DFT results

| Crystal | Symmetry | System | Method | Remark | Result |
|---|---|---|---|---|---|
| HfGeO4 | C2/c | neutral O interstitial, 24-atom cell, from the pure elements | PBEsol | doubtful: it relaxed to a cell whose proportions differ from the given one's by over 8% | formation enthalpy 2.10 eV |
| Ge1 Ru1 Si1 | P4/nmm | (001) facet, 10.7 Å slab | HISS+SOC | doubtful: it includes the strain energy of another functional's geometry | surface energy per unit area 1.30 J m⁻² |
| Rh4PtAl5 | P4/mmm | neutral Al vacancy (site 2 of 3), 40-atom cell, from the pure elements | HSE06 | doubtful: it includes the strain energy of another functional's geometry | formation enthalpy 2.18 eV |
| Ag1 Bi1 Cl6 Cs1 | C2 | (100) facet, 10.7 Å slab | HSE06 | doubtful: the average over energy may be far from the value at the Fermi level itself, and can even change the other way | density of states within about 0.2 eV of the Fermi energy 0.411 states/eV per atom |
| Hf1 S4 V1 | P-3m1 | neutral vanadium on the Hf site, relative to the pure elements, supercell of 36 atoms | LDA | doubtful: it includes the strain energy of another functional's geometry | formation enthalpy 2.70 eV |
| MnFe4Co2 | Fmm2 | - | PBEsol+DMFT | - | largest persistent d-electron local moment in the paramagnet 1.972 Bohr magnetons; largest instantaneous d-electron local moment 2.465 Bohr magnetons |
| Br2 Cl4 Rb2 Ru1 | I4/mmm | (100) facet, 3.6 Å slab | r²SCAN+SOC | - | conduction band minimum below the vacuum level 5.45 eV |
| Ge1 Sb2 Se2 Te2 | R-3m | - | r²SCAN+rVV10 | doubtful: it includes the strain energy of another functional's geometry | formation energy per atom -0.02 eV/atom |